DFT results

[r2SCAN+rVV10] Sc2BiTe (P63/mmc): formation energy from the elements = -1.12 eV/atom
[r2SCANh] Pb16ZrTi7O32 (No. 8): formation energy from the elements = -2.07 eV/atom
[r²SCAN] La2Pt4B (No. 12): formation energy from the elements = -0.94 eV/atom
[r²SCAN] pseudobrookite-type Sc2TiO5: formation energy from the elements = -3.66 eV/atom
[r2SCAN+rVV10] ZnAlPSe (No. 31): formation energy from the elements = -0.77 eV/atom
[r2SCAN+rVV10] GeSb4Se7 (No. 164): formation energy from the elements = -0.26 eV/atom
[r²SCAN] HoNi5Zn7 (No. 44): formation energy from the elements = -0.31 eV/atom
[r²SCAN] Ti7Re(CO3)16 (No. 2): formation energy from the elements = -1.89 eV/atom
[r²SCAN] Ta4Pd (No. 69): formation energy from the elements = -0.12 eV/atom
[r²SCAN] sodium hydride (NaH) (No. 225): formation energy from the elements = -0.29 eV/atom [measured: formation enthalpy -56.275 kJ/mol (298.15 K)]
[r²SCAN] LaZn3Si (No. 107): formation energy from the elements = -0.51 eV/atom
[r²SCAN] ZrMnIr (No. 74): formation energy from the elements = -0.71 eV/atom
[HSEsol] CaZrSi2O7 (C2): formation energy from the elements = -3.30 eV/atom
[rev-vdW-DF2] BiAsSe3 (No. 62): formation energy from the elements = -0.21 eV/atom
[r2SCAN+rVV10] Bi2Si3O9 (No. 176): formation energy from the elements = -2.49 eV/atom
[r²SCAN] Gd3Ta12SbO36 (No. 8): formation energy from the elements = -3.15 eV/atom
[r2SCAN+rVV10] AgInSeS (No. 24): formation energy from the elements = -0.52 eV/atom
[r²SCAN] Ga2Al4O9 (C2/m): formation energy from the elements = -2.89 eV/atom
[r²SCAN] Pd13Te2 (No. 2): formation energy from the elements = -0.15 eV/atom
[r²SCAN] Fe4Ni (No. 166): formation energy from the elements = -0.04 eV/atom
[r2SCANh] CoIn8Ga7Sb16 (No. 121): formation energy from the elements = -0.22 eV/atom
[r2SCAN+rVV10] Sr6Ru3O14 (P3): formation energy from the elements = -2.21 eV/atom
[r2SCAN+rVV10] Hf4MoN4 (No. 87): formation energy from the elements = -1.65 eV/atom
[r²SCAN] Mg2SnSiP4 (No. 82): formation energy from the elements = -0.47 eV/atom